Simulation summary

formula  symmetry  system  theory  remark  E_b (positive if bound) [eV]
molybdenum  Im-3m  Ru_Mo-C_i pair, supercell of 108 sites, d_pair = 1.92 Å, no host neighbors in common, CN(C–Mo) = 5  PBEsol on rescaled r2SCAN geometries  not checked against measurements  0.477
wolfram  Im-3m  O–O interstitial–interstitial complex, 108-site supercell, pair separation 2.26 Å, 1 common host neighbor, each O coordinated by 4 W  DFT (r2SCAN)  not checked against measurements; the interaction reaches far, so further shells and periodic images may matter  1.414